MgSe(100) [Fm-3m]/TaON(111) [P21/c] heterostructure
functional: r²SCAN+rVV10 with HSE06 band edges
barrier height for holes going from MgSe to TaON: 1.47 eV
barrier height for electrons going from TaON to MgSe: 0.932 eV

Fm-3m Cu(110) on Fdd2 Ba3P4(100)
functional: r²SCAN+rVV10 with HSE06 band edges
remark: this method failed a lab check: a barrier's change between two metals on one substrate
n-type Schottky barrier height: 0.303 eV
p-type Schottky barrier height: 0.768 eV

film of LaAlO3(01-12) [R-3c] on Bi2OS2(001) [P4/nmm]
functional: r²SCAN+rVV10
shortest nearest-neighbor distance across the interface: 2.52 Å

film of TaAs2(10-1) [C2/m] on Ta2Ni(110) [I4/mcm], fit 3
functional: r²SCAN+rVV10
work of separation: 3.39 J/m2
shortest nearest-neighbor distance across the interface: 2.43 Å
work function difference (TaAs2 minus Ta2Ni): 0.995 eV

LuVO4(100) [I41/amd]/CaMg2N2(0001) [P-3m1] heterostructure
functional: r²SCAN+rVV10 with HSE06 band edges
barrier height for holes going from LuVO4 to CaMg2N2: -3.64 eV
barrier height for electrons going from CaMg2N2 to LuVO4: -2.52 eV

W(110)–LaScO3(010) interface
functional: r²SCAN+rVV10 with HSE06 band edges
n-type Schottky barrier height: 2.12 eV

film of GaN(111)A [F-43m] on 6H SiC(0001)B
functional: r²SCAN+rVV10
work of separation: 7.20 J/m2
shortest nearest-neighbor distance across the interface: 1.88 Å

P-4m2 InGaAs2(100) [zincblende (110)] on P63/mmc WSe2(0001), fit 2
functional: r²SCAN+rVV10 with HSE06 band edges
barrier height for holes going from InGaAs2 to WSe2: 0.309 eV
barrier height for electrons going from WSe2 to InGaAs2: -0.547 eV

I41/amd Sn(100) on Pnma SrHfO3(001)
functional: r²SCAN+rVV10 with HSE06 band edges
remark: this method failed a lab check: a barrier's change between two metals on one substrate
n-type Schottky barrier height: 1.82 eV
p-type Schottky barrier height: 3.92 eV

WTe2/W0.25Mo0.75S2 van der Waals heterostructure
functional: r²SCAN+rVV10 with HSE06 band edges
remark: this method failed a lab check: barrier for holes
barrier height for holes going from W0.25Mo0.75S2 to WTe2: -1.36 eV

CoZn on amorphous ZrO2
functional: DFT-r2SCAN
remark: a learned potential made the glass; this method failed a lab check: effective work function on HfO₂
Φ_m,eff: 3.83 eV

Ag(111)–BaF2(110) interface
functional: r²SCAN+rVV10 with HSE06 band edges
n-type Schottky barrier height: 4.20 eV

Ga4BiAs3 [P-43m, No. 215]
functional: r²SCAN+rVV10
shear modulus: 39 GPa
tensile modulus: 98 GPa

film of Mg2Ge(111) [Fm-3m] on YOF(01-12) [R-3m], fit 2
functional: r²SCAN+rVV10
work of separation: 0.725 J/m2
shortest nearest-neighbor distance across the interface: 1.99 Å
interface dipole Δ: 0.739 eV

film of TiO2(100) [P42/mnm] on Ga2O3(100) [C2/m]
functional: r²SCAN+rVV10
work of separation: 0.714 J/m2
shortest nearest-neighbor distance across the interface: 1.92 Å
interface dipole Δ: 0.551 eV

film of ZrS3(001) [P21/m] on SrTiO3(100) [Pm-3m]
functional: r²SCAN+rVV10
work of separation: 0.416 J/m2
shortest nearest-neighbor distance across the interface: 3.09 Å

CoAl(100) [Pm-3m]/MgO(100) [Fm-3m] contact
functional: r²SCAN+rVV10 with HSE06 band edges
remark: this method failed a lab check: a barrier's change between two metals on one substrate
n-type Schottky barrier height: 2.29 eV
p-type Schottky barrier height: 4.40 eV

PtTe contact to monolayer antimonene
functional: r²SCAN+rVV10 with HSE06 band edges
remark: this method failed a lab check: a barrier's change between two contacts, against spectra
n-type Schottky barrier height: 1.09 eV
p-type Schottky barrier height: 0.376 eV

Au(111) on Y2SiO5(001) (X2 oxyorthosilicate structure)
functional: r²SCAN+rVV10 with HSE06 band edges
n-type Schottky barrier height: 4.24 eV

Al(111) [Fm-3m]/AlNbO4(110) [C2/m] contact
functional: r²SCAN+rVV10 with HSE06 band edges
remark: this method failed a lab check: a barrier's change between two metals on one substrate
n-type Schottky barrier height: 0.807 eV
p-type Schottky barrier height: 4.31 eV

film of NiMnSb(111) [F-43m] on Bi2O3(10-1) [P21/c]
functional: r²SCAN+rVV10
shortest nearest-neighbor distance across the interface: 1.84 Å
interface dipole Δ: 0.185 eV

ThOTe(001) [P4/nmm]/Li3P(10-11) [P63/mmc] heterostructure
functional: r²SCAN+rVV10 with HSE06 band edges
barrier height for holes going from ThOTe to Li3P: -0.542 eV
barrier height for electrons going from Li3P to ThOTe: -1.29 eV

Fm-3m HoTe(100) on Fm-3m KCl(100)
functional: r²SCAN+rVV10
shortest nearest-neighbor distance across the interface: 3.19 Å
interface dipole Δ: 2.21 eV

film of Cu(111) [Fm-3m] on Ti2O3(0001) [R-3c]
functional: r²SCAN+rVV10
work of separation: 2.09 J/m2
shortest nearest-neighbor distance across the interface: 2.57 Å
work function difference (Cu minus Ti2O3): 1.39 eV